DFT results

When Th diffusion along the Σ3(111)[1$\bar{1}$0] symmetric tilt GB in fcc Ir is calculated with RPBE (remark: the same calculation in r2SCAN missed its lab check), the substitutional Th energy relative to the most stable Th site there is 0.00 eV and the energy difference between the substitutional Th–vacancy pair on Ir sites and the most stable state of Th there is 0.34 eV.